Simulation summary

r2SCAN+rVV10 gives Hg2As3I [C2/c, monoclinic] a calculated electronic band gap of 1.0 eV.
HSE06 gives delafossite LaCuO2 a calculated electronic band gap of 3.9 eV.